Simulation summary

Calculations on the dissociation of adsorbed H₂ into 2 H adatoms on Rh(111) with CHC preadsorbed at 4.0 nm⁻² (A = 1.01 nm²) with harmonic transition-state theory on rev-vdW-DF2 (remark: this method missed its lab check on clean surfaces' barriers; the surface itself rearranges) yield a common logarithm of the rate constant of the back reaction in s⁻¹ per site, at 300 °C and unit coverages of 6.1 and a log10 γ (reaction probability per gas-phase collision with the surface, no blocking by the layer, 300 °C) of -0.1.